According to DFT-r2SCAN, a (110) film of MgAg2La (about 10 Å thick (on the ordered crystal's own axes), with Pb for the outermost La) has a WF of 3.69 eV.